Crystal  Space group  Case  Functional  Remark  WF [eV]
Mg2ZrTi  -  (110) film, about 8 Å thick, with Ag for the outermost Mg  r²SCAN  doubtful: the cells may be in different spin or electronic states, so their differences needn't come from the stated change  3.52
RhTeS2  R-3m  (11-20) surface, 5.3 Å film  PBEsol  -  4.96
Fe₂Pd₆Cu intermetallic  Fmmm, no. 69  (0 0 1) facet, 11.6 Å slab  HSE06  -  4.67
La3Pd2Sn4  C2/m  (010) surface, 9.4 Å film  SOGGA  -  3.58
Ca3Zn  Pnma  (010) surface, 5.0 Å film  r²SCAN  -  2.51
CaY4Pt5  -  (101) film, about 10 Å thick ({510} on the underlying cubic axes), with Au for the outermost Pt  PBEsol  -  3.65
Rh₃Co₄ intermetallic  R3m, no. 160  (11-20) facet, 3.9 Å slab  PBEsol  -  4.46
calcium cobalt antimonide (CaCoSb₂)  -  (101)-oriented film, ≈8-Å-thick layer with the outermost Sb substituted by Sn, indices in the ordered crystal's lattice basis  PBEsol  -  3.86
CaPd₄In₂ intermetallic  P4₂/mnm, no. 136  (1 0 0) facet, 7.8 Å slab  HSE06  -  3.71
SrNiSi  P213  (001) surface, 9.4 Å film  LDA  -  2.79
CoPdSn₂ intermetallic  P-3m1, no. 164  (10-10) facet, 6.8 Å slab  BLYP  -  3.83
titanium oxide (Ti₆O)  Cmmm, no. 65  (0 1 0) facet, 8.1 Å slab  r²SCAN  -  3.46
Ru2Co  P-6m2  (11-20) surface, 6.6 Å film  BLYP  -  3.87
Sc₆Ru₅Co intermetallic  Immm, no. 71  (0 0 1) facet, 20.0 Å slab  PBEsol  -  4.22
Au₂ZnAl₂ intermetallic  Pmmn, no. 59  (0 1 0) facet, 6.5 Å slab  HSE06  doubtful  4.47
Ti2Pd  -  (101) film, about 12 Å thick, with Mg for the outermost Ti  HSE06  -  3.28